DFT results

Q: What does DFT-r2SCAN give for Co2HoSi2(101) (I4/mmm) (terminated by half a layer of Ho, with Co beneath)?
A: The γ_surf is 2.39 J m⁻².

Q: What does DFT-r2SCAN give for a self-trapped hole polaron in cotunnite HfO2 (Pnma)?
A: The trapping energy is 0.35 eV, the level position above the VBM is 1.44 eV, the lattice deformation energy is 1.09 eV and the hopping energy barrier E_hop is 0.14 eV.